Simulation summary

| Formula | Space group | Case | Method | Remark | Result |
|---|---|---|---|---|---|
| AlCrLu2O6 | P4/mmm | - | HSE06 hybrid DFT | not the ground state | magnetization M 0.3 μB/atom |
| C8H18N2Te4 | C2/m | P = 1 GPa | revTPSS | - | hole eff. mass (directional harmonic avg.) 3.675 m_0 |
| Hf4Si2CP | P-3m1 | - | r2SCAN meta-GGA | - | D(E) averaged from about 0.2 eV below to about 0.2 eV above EF 0.516 states/eV per atom; polycrystalline shear modulus in the Voigt-Reuss-Hill approximation 54.52 GPa; Hill Young's modulus EH 146.0 GPa; elastic stiffness c11 178.1 GPa; elastic stiffness c12 116.2 GPa; elastic stiffness c13 147.5 GPa |
| Hf2Zr2Se7Te | Cm | at 1.5 GPa | HSE06+D3(BJ) | - | volume per atom 24 Å3/atom |